Simulation summary

monoclinic ZrO2 (P21/c), Al on Zr's site, charge +1, spin 1, about C1 symmetry, nucleus: O with 1 Al at 2.10 Å and 2 Zr at 2.28 to 2.41 Å, with the most spin by HSE06 hybrid DFT (remark: a lower, rearranged state exists) -> p-orbital spin population in the atom's PAW sphere 0.730 electrons
α-cristobalite SiO2(101) with 4.9 single silanols per nm², reaction O-H* + Mn(EtCp)2 → O-Mn(EtCp)* + EtCpH (first ligand exchange), 1.63 nm² cell by ωB97M-V//r2SCAN+rVV10 (remark: not checked against measurements) -> desorption energy of the gaseous product 1.21 eV
hydrolysis of the Si–Si bond in the SiGe cluster model SiH(GeH₃)₂-SiH₃ in aqueous solution, 3 further explicit waters, in pure water, direct path with no adduct by r2SCAN-D4/SMD//B3LYP-D4 (remark: this method missed its lab check) -> overall free-energy barrier ΔG‡ (25 °C, largest climb from the reactants or any earlier minimum) 144.0 kJ mol⁻¹, log10 of the Eyring rate constant per bond (s⁻¹) in pure water at 25 °C -12.4
β-Si₃N₄ (#176), B–C defect pair (B_Si–C_Si), charge 0, spin 1/2, about C1 symmetry, nucleus: N with 3 Si at 1.74 to 1.75 Å, 2.76 Å from the atom with the most spin by HSE06 hybrid DFT -> p-orbital spin population in the atom's PAW sphere 0.049 electrons
amorphous In-Zn oxide (In:Zn = 1:1), O atom (of a hydroxyl; neighbours In at 2.15 Å (which has 6 O), In at 2.18 Å (6 O), In at 2.54 Å (6 O); H at 0.993 Å; 0.99 Å from the defect) at interstitial H (charge +1; as a hydroxyl; nearest metals In at 2.6 Å, Zn at 2.6 Å, In at 2.7 Å, In at 2.9 Å and In at 3.0 Å) by LAK ΔSCF on r2SCAN geometries (remark: a learned potential made the glass; includes a lasting rearrangement of the glass; without the cell's charged background, about 0.2 eV higher per unit of positive charge) -> core-electron binding energy shift ΔCEBE of O 1s from the O mean in the defect-free film 1.54 eV
the reaction Al(C2H5)2(EtCp)* → Al(C2H5)(EtCp)* + C2H5* on Al/Ir-terminated IrAl(110) by harmonic transition-state theory on r2SCAN+rVV10//rev-vdW-DF2 (remark: the same calculation in rev-vdW-DF2 missed its lab check on barriers) -> log10 k_fwd (s⁻¹) at 200 °C 8.8, log10 k_fwd (s⁻¹) at 300 °C 9.6, log10 k_fwd (s⁻¹) at 400 °C 10.2, log10 of the backward rate constant in site⁻¹ s⁻¹ at 300 °C and unit coverages 7.0, log10 of the fraction of gas-phase collisions with the surface that lead to reaction at 300 °C 0.0
bare Ru(0001), ordered monolayer of the phosphonic acid C6H7O3P (R-PO(OH)2 → RPO3H* + ½ H2, R = phenyl), 3.17 molecules per nm², 1 per cell by BEEF-vdW on rev-vdW-DF2 geometries (remark: this kind of calculation missed its lab check; such changes were mostly too negative) -> coating-induced work function change -2.30 eV
Mg-doped InP (F-43m, 7.3×10²⁰ cm⁻³, 3.7% of In sites substituted), periodic array of neutral dopants, at the undoped r2SCAN+rVV10 lattice, no spin-orbit coupling by r2SCAN meta-GGA (remark: the same calculation in HSE06 missed its lab check) -> rigid-band blue shift of the absorption edge of the undoped host at the same hole density 0.359 eV, optical m* (undoped host, RBA, same hole density p) 0.517 mₑ, unscreened free-carrier plasma energy from rigid emptying of the undoped host's valence bands to the same hole concentration 1.39 eV
H-loss channel forming NiI⁻ in DEA to gaseous NiHI by CCSD(T)//ωB97X-D3(BJ) (remark: not checked against measurements; a ground state's spin is unsure) -> 0 K thermochemical threshold energy 0.79 eV
amorphous InGaZnO₄, O atom (bonded to 1 In and 2 Ga; 3.45 Å from the defect) at an O vacancy (charge 0; the missing O was bonded to 3 In and 1 Zn; nearest metals Zn at 1.6 Å, In at 2.0 Å, In at 2.3 Å, In at 2.5 Å and Zn at 3.0 Å) by HSE06 on r2SCAN geometries (remark: such values missed their lab check; a learned potential made the glass) -> ¹⁷O NMR quadrupolar coupling parameter C_Q 4.55 MHz
a-InGaZnO (In:Ga:Zn = 1:3:2), O atom (bonded to 2 Ga and 1 Zn; 2.96 Å from the defect) at interstitial H (charge +1; as a hydroxyl; nearest metals Ga at 2.5 Å, Ga at 2.6 Å, In at 2.9 Å, In at 3.3 Å and Zn at 3.5 Å) by HSE06 on r2SCAN geometries (remark: such values missed their lab check; a learned potential made the glass; the sign means little, as η is near 1) -> ¹⁷O NMR quadrupolar coupling parameter C_Q 5.14 MHz
*CH₃CH₂OH + *O → *CH₃CH₂O + *OH on Mo(110) by harmonic transition-state theory on optB88-vdW//rev-vdW-DF2 (remark: the same calculation in rev-vdW-DF2 missed its lab check on barriers) -> 200 °C forward rate constant per site at unit coverages, log10(k/s⁻¹) 12.1, 300 °C forward rate constant per site at unit coverages, log10(k/s⁻¹) 12.2, 400 °C forward rate constant per site at unit coverages, log10(k/s⁻¹) 12.2, log10 of the backward rate constant in site⁻¹ s⁻¹ at 300 °C and unit coverages 7.9